Calculated properties

PBEsol+SOC predicts that NpAlGa (P6/mmm) (P6/mmm order with 20% unlike pairs) has a net magnetic moment μ of 0.99 μB per atom.

vdW-DF2 gives Cu2MoCl6 (R3) a net magnetic moment μ of 0.22 μB per atom.

HSE06 hybrid DFT predicts that SrCaRh2O6 (C2/m) has a net magnetic moment μ of 0.20 μB per atom.

DFT (PBEsol) gives FeBi2F8 (C2/m) a net magnetic moment μ of 0.36 μB per atom.

DFT-LDA predicts that Al2Co5Mo (R-3m) (remark: doubtful: the run may have ended in a false, metastable or unconverged electronic or spin state) has a net magnetic moment μ of 0.17 μB per atom.

r²SCAN+rVV10 predicts that ReMoS4 (P-6m2) (under an applied pressure of 0.5 GPa) has a net magnetic moment μ of 0.14 μB per atom.

r2SCAN meta-GGA predicts that CoMnGe (P63/mmc) has a net magnetic moment μ of 1.44 μB per atom. Experiment gives it a saturation moment per atom of 0.9 μB (Ni2In type).

HSEsol predicts that Cu3GeO4 (I-42m) has a net magnetic moment μ of 0.12 μB per atom.

LAK predicts that RuLa2SrO6 (R-3) has a net magnetic moment μ of 0.20 μB per atom.

TASK predicts that Ni4CoMn3 (P4/mmm) ((001) in-plane biaxial strain of -1.5%) has a net magnetic moment μ of 1.90 μB per atom.

DFT (PBEsol) gives Sn2InNi9 (P4/mmm) a net magnetic moment μ of 0.04 μB per atom.

DFT (PBEsol) predicts that PdPt2Ni2Ru (P4/mmm) has a net magnetic moment μ of 0.23 μB per atom.

HSE06 hybrid DFT gives SnAlMn (P4/nmm) (parallel spins) a net magnetic moment μ of 1.04 μB per atom.

r2SCAN meta-GGA gives Pb2Co2FeMn (Pmc21) a net magnetic moment μ of 1.52 μB per atom.

SOGGA predicts that Mn3CoSn4 (P4/mmm) has a net magnetic moment μ of 1.16 μB per atom.

DFT (PBEsol) predicts that AgFeSnSe4 (Imma) has a net magnetic moment μ of 0.14 μB per atom.

LAK predicts that BFN (P4/mmm) (initial space group Cm) has a net magnetic moment μ of 0.49 μB per atom.

DFT-LDA predicts that Ti2Cu4Ni2B (I4/mmm) (on the lattice of Ti2Rh4Ni2B) has a net magnetic moment μ of 0.13 μB per atom.

HSE12s gives UCu2Sn2 (P4/nmm) a net magnetic moment μ of 0.60 μB per atom.

HSE12 predicts that Ir2RbCs3Cl2Br10 (Pmm2) has a net magnetic moment μ of 0.11 μB per atom.

PBEsol+U gives FeCaSrRaO6 (F-43m) a net magnetic moment μ of 0.41 μB per atom.

DFT (PBEsol) gives cubic Mn3Ga (Fm-3m) (at 6 GPa) a net magnetic moment μ of 0.01 μB per atom. When Mn3Ga (cubic D0_3, Fm-3m) is measured, the saturation moment per atom is 0.133 μB (film, 300 K, on V-buffered MgO, possible atomic disorder).

HSE06 hybrid DFT predicts that NiPtFe3Mn (Pmm2) (under an applied pressure of 5 GPa) has a net magnetic moment μ of 2.31 μB per atom.

HISS gives MnLa2CdO6 (R-3) a net magnetic moment μ of 0.30 μB per atom.

HSE06 hybrid DFT gives H4MnAs3NS6 (R3) ((0001) in-plane biaxial strain of +0.75%) a net magnetic moment μ of 0.33 μB per atom.

DFT (PBEsol) predicts that Co5Ir3 (Pmm2) (remark: doubtful) has a net magnetic moment μ of 0.84 μB per atom.

DFT (PBEsol) predicts that Co6V5Si (Cmmm) has a net magnetic moment μ of 0.85 μB per atom.

rVV10 gives MoNbTaZrS8 (Pmm2) a net magnetic moment μ of 0.08 μB per atom.

r2SCAN meta-GGA gives NpP (P63/mmc) (remark: doubtful: it relaxed to a cell whose proportions differ from the given one's by over 8%) a net magnetic moment μ of 2.00 μB per atom.

HSE06 hybrid DFT predicts that cubic cobalt monoxide (Fm-3m) ((110) in-plane biaxial strain of +0.8%) (remark: not the ground state) has a net magnetic moment μ of 1.50 μB per atom.

HSE06 hybrid DFT gives Ti3V3C4 (P3m1) a net magnetic moment μ of 0.14 μB per atom.

MS-PBEl gives Cu2VAlO4 (P-3m1) a net magnetic moment μ of 0.25 μB per atom.